{"compound": "rhombohedral Mn3Te4", "space_group": "R-3m", "method": "rVV10", "elastic constant C44 [GPa]": 10.22, "highest spin moment of any atom [μB]": 4.136, "Voigt-Reuss-Hill Poisson ratio ν_VRH": 0.297}
{"compound": "tetragonal ScAl4Sb5", "space_group": "I-4", "method": "SevenNet-l3i5 (machine-learned potential)", "elastic constant C44 [GPa]": 12.51, "Voigt-Reuss-Hill Poisson ratio ν_VRH": 0.395, "longitudinal sound velocity v_l (polycrystalline) [km s⁻¹]": 3.724, "transverse sound velocity v_t of the polycrystalline aggregate [km s⁻¹]": 1.551, "θ_D from elastic constants [K]": 165.6}
{"compound": "rhombohedral CdGa4Sb4Te", "space_group": "R3m", "method": "PET-OMAD-S (machine-learned potential)", "elastic constant C44 [GPa]": 20.63, "Voigt-Reuss-Hill Poisson ratio ν_VRH": 0.283, "longitudinal sound velocity v_l (polycrystalline) [km s⁻¹]": 3.693, "transverse sound velocity v_t of the polycrystalline aggregate [km s⁻¹]": 2.031, "θ_D from elastic constants [K]": 217.9}
{"compound": "rhombohedral LaIn3Cu4O8", "space_group": "R-3m", "method": "PET-OMAD-S (machine-learned potential)", "elastic constant C44 [GPa]": 12.91, "highest zone-center phonon frequency of the computed cell [cm⁻¹]": 670.0, "Voigt-Reuss-Hill Poisson ratio ν_VRH": 0.399, "longitudinal sound velocity v_l (polycrystalline) [km s⁻¹]": 4.956, "transverse sound velocity v_t of the polycrystalline aggregate [km s⁻¹]": 2.034, "θ_D from elastic constants [K]": 280.2}